{"compound": "MnPt₂Pd₆", "space_group": "C2/m, monoclinic", "method": "MACE-MPA-0 (machine-learned potential)", "remark": "not the ground state", "heat of formation [eV per atom]": -0.15}
{"compound": "ordered In₀.₈₇₅Ga₀.₁₂₅Se₀.₆₂₅S₀.₃₇₅", "space_group": "Pm, monoclinic", "method": "rVV10", "incompressibility [GPa]": 29}
{"compound": "Rb₂K₂CdP₂ (112̄0) surface", "space_group": "R3̄m, rhombohedral", "system": "11.6 Å thick film", "method": "r2SCAN+D3(BJ)", "ionization potential [eV]": 2.62}
{"compound": "MoFeGa", "space_group": "P-62m", "method": "DFT-PBEsol", "unit cell dimension a [Å]": 6.965, "c-axis length [Å]": 2.762}
{"compound": "Hf₃CuGa₃", "space_group": "C2/m, monoclinic", "system": "substitutional Ta on the Hf site (Ta_{Hf}) (9-fold site), x_Ta = 16.7%", "method": "WC", "density of states within about 0.4 eV of the Fermi energy [states/eV per atom]": 0.556}
{"compound": "Cr3Si-type Mo₃Sn", "system": "substitutional Na on the Sn site (Na_{Sn}), 1/8 substitution", "method": "optB88-vdW", "remark": "doubtful: it includes the strain energy of another functional's geometry", "substitutional energy [eV]": 2.09}
{"compound": "Fe₂NiZnN", "space_group": "P4/mmm, tetragonal", "system": "neutral Ni-site vacancy (V_{Ni}), periodic cell with 30 atoms", "method": "DFT-PBEsol", "density of states within about 0.4 eV of the Fermi energy [states/eV per atom]": 0.854, "spin polarisation near the Fermi level [%]": -27.44, "total spin moment per cell [Bohr magnetons]": 21.03, "highest spin moment of any atom [Bohr magnetons]": 1.718}
{"compound": "Rb2TeAt6", "space_group": "I4/m", "system": "neutral At-on-Te antisite, 36-atom cell", "method": "M08-HX", "computed energy gap between occupied and unoccupied states [eV]": 2.413, "total spin moment per cell [Bohr magnetons]": 1, "highest spin moment of any atom [Bohr magnetons]": 0.383}
{"compound": "VSn₄S₃Se₇", "space_group": "P3m1, trigonal", "system": "substitutional Bi on the Sn site (Bi_{Sn}) (site 2 of 4), 1/12 substitution", "method": "HISS", "highest spin moment of any atom [Bohr magnetons]": 2.036}
{"compound": "ordered Ga₀.₅Al₀.₅Sb (100) surface", "space_group": "Pmn2₁, orthorhombic", "system": "4.3 Å thick film", "method": "DFT-PBEsol", "surface energy per unit area [J/m²]": 0.48}
{"compound": "AlBiO₄ (100) surface", "space_group": "Cmmm, orthorhombic", "system": "9.7 Å thick film", "method": "HISS+SOC", "remark": "doubtful: it includes the strain energy of another functional's geometry", "surface energy per unit area [J/m²]": 2.33}
{"compound": "MnPd₂O₆", "space_group": "P3̄1m, trigonal", "system": "neutral O-site vacancy (V_{O}), periodic cell with 27 atoms", "method": "optB86b-vdW+U", "computed widest band gap in the vicinity of the Fermi level [eV]": 0.526, "computed energy gap between occupied and unoccupied states [eV]": 0.526}
{"compound": "Hf₂V₂C₃N", "space_group": "Pmmm, orthorhombic", "system": "neutral vanadium-site vacancy (v_{V}) (next to 4 C and 2 N), periodic cell with 32 atoms", "method": "DFT-PBEsol", "density of states within about 0.4 eV of the Fermi energy [states/eV per atom]": 0.450}
{"compound": "KClF2", "space_group": "R-3m", "system": "(11-20) surface, 6.5 Å film", "method": "SCAN+rVV10", "conduction band minimum below the vacuum level [eV]": 2.68}
{"compound": "ScNi4As2", "space_group": "P42/mnm", "system": "(001) surface, 9.3 Å film", "method": "HISS", "work function Φ [eV]": 4.75}
{"compound": "BaV₂F₁₂", "space_group": "P1, triclinic", "system": "isolated sheet, 1 monolayer", "method": "rVV10", "computed smallest direct gap [eV]": 2.947}
{"compound": "Sc₂RuNi", "space_group": "P4/mmm, tetragonal", "method": "DFT-PBEsol", "density of states within about 0.4 eV of the Fermi energy [states/eV per atom]": 0.434}
{"compound": "BaTi₂Nb₂O₆", "space_group": "Cmmm, orthorhombic", "system": "substitutional F on the O site (F_{O}) (6-fold site), 1/18 substitution", "method": "WC", "remark": "doubtful: it includes the strain energy of another functional's geometry", "substitutional energy [eV]": -0.31}
{"compound": "InAlCl6", "space_group": "C2", "system": "sheet, 1 layer", "method": "r2SCAN+rVV10", "computed energy band gap [eV]": 4.64}
{"compound": "La₂ScPt₄Ga₃", "space_group": "P4̄m2, tetragonal", "system": "neutral Pt-site vacancy (V_{Pt}) (site 2 of 3), relative to the pure elements, supercell of 30 atoms", "method": "MACE-MPA-0 (machine-learned potential)", "E_f [eV]": 1.69}
{"compound": "Pd₂AsTe (112̄0) surface", "space_group": "P6̄m2, hexagonal", "system": "7.9 Å thick film", "method": "r2SCAN+SOC", "surface energy per unit area [J/m²]": 0.54}
{"compound": "RbUAuSe₃ (110) surface", "space_group": "Cmcm, orthorhombic", "system": "7.9 Å thick film", "method": "DFT (LDA)", "computed energy band gap [eV]": 0.00}
{"compound": "ScNbSi (100) surface", "space_group": "I4/mmm, tetragonal", "system": "5.7 Å thick film", "method": "DFT-PBEsol", "surface energy per unit area [J/m²]": 2.11}
{"compound": "MgCu₂Zn₁₀", "space_group": "P1̄, triclinic", "system": "neutral Mg-on-Cu antisite (Mg_{Cu}), relative to the pure elements, supercell of 26 atoms", "method": "DFT-r2SCAN", "E_f [eV]": 0.74}